Simulation summary

InGaZnO4 [P2/m], N on O's site next to N on O's site, with its cations ordered, in its lowest form at each charge / r2SCAN (remark: the spin is unsure; the supercell may bias an open shell's anisotropy; not checked against measurements) / slope of the formation energy with tensile biaxial strain in the (001) plane (charge +2, Fermi level at the valence band top) 13 meV/% / slope of the formation energy with tensile strain under uniaxial stress along [100] (charge +2, Fermi level at the valence band top) -16 meV/%
alpha-Al2O3 [R-3c], lithium substitutional on aluminum, lowest-energy configuration for each charge state / HSEsol (remark: the supercell may bias an open shell's anisotropy; not checked against measurements) / slope of the formation energy with tensile biaxial strain in the (001) plane (charge -1, Fermi level at the valence band top) -184 meV/% / slope of the formation energy with tensile strain under uniaxial stress along [100] (charge -1, Fermi level at the valence band top, minimum over orientations) -68 meV/% / slope of the formation energy with tensile strain under uniaxial stress along [100] (charge -1, Fermi level at the valence band top, maximum over orientations) -61 meV/%
baddeleyite-type HfO2, defect pair of a fluorine substitutional on oxygen and a carbon substitutional on oxygen, lowest-energy configuration for each charge state / DD-r²SCAN (remark: the supercell may bias an open shell's anisotropy; not checked against measurements) / slope of the formation energy with tensile biaxial strain in the (001) plane (charge +2, Fermi level at the valence band top) -70 meV/% / slope of the formation energy with tensile strain under uniaxial stress along [100] (charge +2, Fermi level at the valence band top) 21 meV/%
hexagonal La2O3 [P-3m1], vanadium substitutional on lanthanum, lowest-energy configuration for each charge state / DD-r²SCAN (remark: the supercell may bias an open shell's anisotropy; not checked against measurements) / slope of the formation energy with tensile biaxial strain in the (001) plane (charge 0) 174 meV/% / slope of the formation energy with tensile strain under uniaxial stress along [100] (charge 0) 34 meV/%
HfZrO4 [Pc], Mg on Hf's site, an ordered alloy, in its lowest form at each charge / HSE06 (remark: the supercell may bias an open shell's anisotropy; not checked against measurements) / slope of the formation energy with tensile biaxial strain in the (001) plane (charge -1, Fermi level at the valence band top) 20 meV/% / slope of the formation energy with tensile strain under uniaxial stress along [100] (charge -1, Fermi level at the valence band top) 32 meV/%
monoclinic ZrO2 [P21/c], rhenium substitutional on zirconium, lowest-energy configuration for each charge state / DD-r²SCAN (remark: the supercell may bias an open shell's anisotropy; not checked against measurements) / slope of the formation energy with tensile biaxial strain in the (001) plane (charge +2, Fermi level at the valence band top) 170 meV/% / slope of the formation energy with tensile strain under uniaxial stress along [100] (charge +2, Fermi level at the valence band top) 106 meV/%
quartz (SiO2) [P3221], interstitial copper atom, lowest-energy configuration for each charge state / DD-r²SCAN (remark: the supercell may bias an open shell's anisotropy; not checked against measurements) / slope of the formation energy with tensile biaxial strain in the (001) plane (charge +2, Fermi level at the valence band top) -24 meV/% / slope of the formation energy with tensile strain under uniaxial stress along [100] (charge +2, Fermi level at the valence band top, minimum over orientations) -30 meV/% / slope of the formation energy with tensile strain under uniaxial stress along [100] (charge +2, Fermi level at the valence band top, maximum over orientations) 21 meV/%
cubic In2O3, iridium substitutional on indium, lowest-energy configuration for each charge state / DD-r²SCAN (remark: the supercell may bias an open shell's anisotropy; not checked against measurements) / slope of the formation energy with tensile biaxial strain in the (001) plane (charge +2, Fermi level at the valence band top, minimum over orientations) 9 meV/% / slope of the formation energy with tensile biaxial strain in the (001) plane (charge +2, Fermi level at the valence band top, maximum over orientations) 54 meV/% / slope of the formation energy with tensile strain under uniaxial stress along [110] (charge +2, Fermi level at the valence band top, minimum over orientations) -4 meV/% / slope of the formation energy with tensile strain under uniaxial stress along [110] (charge +2, Fermi level at the valence band top, maximum over orientations) 36 meV/%